Calculated properties

4H-SiC (P63mc), Si on C's site next to interstitial H, on the quasi-cubic site of C, net spin 0 μB at charge +1 and 1 μB at charge 0, in a metastable form at charge 0 | HISS (remark: one charge is never the lowest (negative U)) | mass-weighted displacement ΔQ between the charge states (+1/0) 1.18 amu^½ Å | largest displacement of an atom between the charge states (+1/0) 0.42 Å